First-principles data

We ran DFT-PBEsol on BiSbTe (P3m1) (remark: doubtful) and found that its elastic constant C44 is 35.37 GPa, its Poisson's ratio (Hill average) is 0.254, its longitudinal speed of sound in a polycrystal is 3.097 km/s, its transverse speed of sound in a polycrystal is 1.778 km/s and its elastic Debye temperature is 184.4 K.
When CdZnSnGeO6 (R3) is calculated with MACE-MPA-0 (machine-learned potential), the elastic constant C44 is 24.81 GPa, the highest zone-centre vibration of the computed cell is 618.4 cm⁻¹, the Poisson's ratio (Hill average) is 0.296, the longitudinal speed of sound in a polycrystal is 4.949 km/s, the transverse speed of sound in a polycrystal is 2.666 km/s and the elastic Debye temperature is 379.5 K.
We ran DFT-r2SCAN on corundum-type indium oxide and found that its elastic constant C44 is 66.42 GPa, its Poisson's ratio (Hill average) is 0.328, its longitudinal speed of sound in a polycrystal is 6.088 km/s, its transverse speed of sound in a polycrystal is 3.080 km/s and its elastic Debye temperature is 439.9 K.
We ran DFT-PBEsol on rhombohedral ZnCdAsI (R3m, No. 160) (remark: doubtful) and found that its elastic constant C44 is 4.60 GPa, its Poisson's ratio (Hill average) is 0.393, its longitudinal speed of sound in a polycrystal is 2.717 km/s, its transverse speed of sound in a polycrystal is 1.140 km/s and its elastic Debye temperature is 123.1 K.
When rhombohedral Al4CuRu (R-3m, No. 166) is calculated with PET-OMat-S (machine-learned potential), the elastic constant C44 is 27.74 GPa.
We ran PET-OMat-S (machine-learned potential) on tetragonal MnCoPrSi2 (I-4m2, No. 119) and found that its elastic constant C44 is 87.98 GPa.
When hexagonal WSiC2 (P63mc, No. 186) is calculated with MACE-MPA-0 (machine-learned potential), the elastic constant C44 is 68.94 GPa, the Poisson's ratio (Hill average) is 0.284, the longitudinal speed of sound in a polycrystal is 5.619 km/s, the transverse speed of sound in a polycrystal is 3.087 km/s and the elastic Debye temperature is 451.8 K.
We ran EAM (force field) on rhombohedral Al4Ag3 (R3m, No. 160) (remark: doubtful: it relaxed to a cell whose proportions differ from the given one's by over 8%) and found that its elastic constant C44 is 26.26 GPa.
We ran r2SCAN+D3(BJ) on rhombohedral PI3 (phosphorus triiodide) (R-3, No. 148) and found that its elastic constant C44 is 4.82 GPa and its Poisson's ratio (Hill average) is 0.215.
We ran PET-OMat-S+D3(BJ) (machine-learned potential) on Cd2AsBr (R3m) and found that its elastic constant C44 is 3.63 GPa and its Poisson's ratio (Hill average) is 0.366.
We ran PET-OMAD-S (machine-learned potential) on tetragonal VTiC2 (P4/mmm, No. 123) and found that its elastic constant C44 is 141.2 GPa, its Poisson's ratio (Hill average) is 0.225, its longitudinal speed of sound in a polycrystal is 9.355 km/s, its transverse speed of sound in a polycrystal is 5.576 km/s and its elastic Debye temperature is 875.0 K.
We ran MACE-MPA-0 (machine-learned potential) on trigonal CuGaS2 (copper gallium sulfide) (P3m1, No. 156) and found that its elastic constant C44 is 19.35 GPa.
We ran MACE-MPA-0 (machine-learned potential) on Co3Cu3Cd2N2 (P-4m2) and found that its elastic constant C44 is 48.81 GPa.
We ran GFN1-xTB (tight binding) on trigonal Si6Ge5Sn (P3m1, No. 156) and found that its elastic constant C44 is 31.65 GPa, its Poisson's ratio (Hill average) is 0.287 and its Vickers hardness (empirical estimate) is 5.524 GPa.
We ran PET-OMat-S (machine-learned potential) on trigonal Ga2AsBi (P3m1, No. 156) and found that its elastic constant C44 is 12.34 GPa, its Poisson's ratio (Hill average) is 0.313, its longitudinal speed of sound in a polycrystal is 3.320 km/s, its transverse speed of sound in a polycrystal is 1.732 km/s and its elastic Debye temperature is 188.5 K.
We ran DFT-PBEsol on trigonal Al2NP (P3m1, No. 156) and found that its elastic constant C44 is 48.74 GPa.